DFT results

gas-phase reaction HfCpCl3 + SiH3OH → Hf(OSiH3)Cl3 + CpH, second reactant: a molecular model of a lone silanol, in its smallest model; surface modeled: silica | ωB97M-V//ωB97X-D3(BJ) (remark: not checked against measurements) | ΔG_r at 1 bar and 100 °C: 2.1 kJ mol⁻¹ | ΔG_r at 1 bar and 200 °C: 1.8 kJ mol⁻¹ | ΔG_r at 1 bar and 300 °C: 1.7 kJ mol⁻¹ | ΔG_r at 1 bar and 400 °C: 1.8 kJ mol⁻¹